## hexagonal La3BeAlS7 [P6_3], small hole polaron
r²SCAN results
trapping energy: 0.01 eV
level above valence band: 0.76 eV
distortion energy: 0.75 eV

## monoclinic YWN3 [P2_1/m], small hole polaron
r²SCAN results
trapping energy: 0.14 eV
level above valence band: 0.60 eV
distortion energy: 0.46 eV

## rhombohedral ordered Cd0.2Zn0.8Se [R3m], small hole polaron
r²SCAN results
remark: no self-trapped carrier was found
trapping energy: 0.00 eV

## K2LiInAs2 [Cmce], self-trapped electron
r²SCAN+rVV10 results
remark: no self-trapped carrier was found
trapping energy: 0.00 eV